Simulation summary

KAg2AlF6 (R-3) | r²SCAN | formation energy: -2.64 eV/atom
BiC3N3H6S6 (P-1) | r2SCAN+rVV10 | formation energy: -0.15 eV/atom
monoclinic TlHgO (C2/m) | r2SCAN+rVV10 | mean Bader charge (Tl): 0.68 e | mean Bader charge (Hg): 0.40 e | mean Bader charge (O): -1.08 e
SrLaCuTeS2 (Cmcm) | r2SCAN+rVV10 | hole mass (along a): 0.26 m_e | hole mass (along c): 1.9 m_e | hole mass (along b): 42 m_e
tetragonal ZrP₂S₆ (P4₂/m) | r2SCAN shifted to the HSE06 gap | refractive index at 589 nm (across c): 2.56 | refractive index at 589 nm (along c): 2.80
orthorhombic NiPd₁₄Te (Amm2) | r²SCAN | net magnetic moment: 0.24 μB/atom
dolomite-type BaSn(BO₃)₂ | r2SCAN shifted to the HSE06 gap | refractive index at 589 nm (across c): 1.75 | refractive index at 589 nm (along c): 1.69
InGaSb2 (I-42d) | r2SCAN+rVV10 | distance to the next valence band: 0.00 eV
orthorhombic CoC₂N₄H₂ (Pnnm) | r²SCAN | calculated band gap: 0.90 eV
monoclinic Ti₃AuC (P2₁/m) | r²SCAN | unscreened plasma energy of free electrons: 2.46 eV | least unscreened plasma energy over polarisations: 1.45 eV | lowest plasmon: 14.70 eV | plasmonic quality −ε1/ε2 at 633 nm: 0.04 | sunlight absorbed by an opaque piece: 43 % | daylight through a 10 nm film: 25 %
monoclinic Co₂(OH)₃Br (C2/m) | r2SCAN+U | elastic constant (C11): 99.8 GPa | elastic constant (C12): 56.4 GPa | elastic constant (C13): 37.4 GPa | elastic constant (C22): 91.1 GPa | elastic constant (C23): 34.3 GPa | elastic constant (C33): 111 GPa
trigonal FrNi₂Te₃ (P3̄m1) | r2SCAN+rVV10 | energy above hull: 36 meV/atom | density: 6.44 g/cm³ | formation energy with spin-orbit coupling: -0.441 eV/atom
tetragonal MoPd₉Cu₂ (P4/mmm) | r²SCAN | field gradient Vzz (Mo): 1.69 ×10²¹ V/m² | field gradient's asymmetry (Mo): 0.00 | quadrupole coupling size (Mo): 0.897 MHz | highest NQR line (Mo): 0.269 MHz | field gradient Vzz (Cu): 0.65 ×10²¹ V/m² | field gradient's asymmetry (Cu): 0.00
trigonal YPd₃Cu₈ (P3m1) | r²SCAN | formation energy: -0.20 eV/atom
orthorhombic YCu₂Ge (Cmcm) | r²SCAN | absorption of a small sphere in water (400 to 700 nm): 14 μm²/μm³ | absorption of a small sphere in water (700 to 1350 nm): 6.9 μm²/μm³
monoclinic ZrTiCo₂Sb₂ (Pm) | r²SCAN | net magnetic moment: 0.00 μB/atom